Computed values

formula & symmetry & system & method & remark & anisotropic ¹⁹³Ir hyperfine constant b (A∥ = a + 2b) [MHz] \\
\hline
tetragonal SrTiO3 & I4/mcm & Ir atom occupying a Ti lattice site (IrTi), charge 0, spin 1/2, about C1 symmetry, nucleus: Ir with 6 O at 1.95 to 2.01 Å, part of the defect and with the most spin & hybrid DFT (HSE06) & transition-metal guests' couplings missed their lab check; some of the distortion may be the host's own; the orbital term is left out, and may be large; the isotropic part lacks core polarization; in a test radical the isotropic part was over 25% off the all-electron value & -21.8 \\